DFT results

Calculations on CaAl2Ge2O8 (P-3) (300 K) with r2SCAN yield a frequency below which phonons contribute 50% of κL of 65 1/cm and a frequency below which phonons contribute 90% of κL of 185 1/cm.

Calculations on Cs3ZnH5 (I4/mcm) with r2SCAN yield an ion-clamped dielectric constant of 3.09, an ionic dielectric constant ε_ion of 5.36, a RI of 1.76, an optical anisotropy Δn of 0.026, a reflectance R (hν < Eg) of 0.075 and an αe of 20.3 Å³ per formula unit.

Calculations on CuIn4SbS8 (R3m) with r²SCAN with spin–orbit coupling (remark: The undoped crystal's own electrons and holes change the coefficient by 10 μV/K or more up to 10²⁰ per cm³ at 300 K, up to 10²⁰ at 600 K and up to 10²¹ at 900 K, and the second set's often at heavier doping and lower temperature too. Those values, of which some even have their sign reversed, hang on the gap, and on giving electrons and holes the same relaxation time. r2SCAN usually makes a gap too narrow. HSE06 gives these bands a gap of 0.36 eV) yield a relaxation-time-normalized electrical conductivity of the undoped crystal at 300 K of 1.3 ×10¹⁸ per Ω m s, a relaxation-time-normalized electrical conductivity of the undoped crystal at 600 K of 4.0 ×10¹⁸ per Ω m s and a relaxation-time-normalized electrical conductivity of the undoped crystal at 900 K of 7.0 ×10¹⁸ per Ω m s.

Calculations on Tl2SnS3 (C2/m) with r²SCAN+rVV10 yield an E_above_hull of 18 meV atom⁻¹, an E_coh per atom of 3.40 eV per atom, a crystal density of 6.36 g/cm3 and a ΔEf with SOC of -0.449 eV per atom. Experimentally, it has a density of 6.34 g/cm³ (monoclinic).

With r2SCAN, we obtain for ilmenite-type LiNbO3 (R-3) (at 300 K) a κph ∥ a of 3.2 W/(m K), a lattice thermal conductivity κl in the b direction of 3.2 W/(m K) and a lattice part of the thermal conductivity along c of 2.4 W/(m K). Experimentally, LiNbO3 (R3c) has a thermal conductivity of 4.5 W/(m K) (single crystal, in the basal plane, 300 K) and a thermal conductivity of 4.4 W/(m K) (single crystal, along c, 300 K).

With PBEsol with spin–orbit coupling, we obtain for Co2Si-type Pd2Sn a Drude plasma frequency in the a direction of 4.6 eV, an ωp (E ∥ b) of 5.1 eV and a Drude plasma energy ħω_p in the c direction of 4.3 eV.

Calculations on ordered CdTe0.5Se0.25S0.25 (I-42m) with r²SCAN+rVV10 yield a √⟨u²⟩ per Cartesian component for Cd at 298 K of 0.151 Å, a √⟨u²⟩ per Cartesian component for Te at 298 K of 0.131 Å, a √⟨u²⟩ per Cartesian component for Se at 298 K of 0.130 Å and a √⟨u²⟩ per Cartesian component for S at 298 K of 0.128 Å.

With r²SCAN+U+rVV10 and HSE06, we obtain for Cs4FeO3 (P-1) a strongest infrared line wavenumber of 519 1/cm, an integrated intensity of the strongest infrared absorption band of 617 km/mol, a ΣI_IR of 2957 km/mol and a maximum polar-mode LO frequency ωLO of 596 1/cm.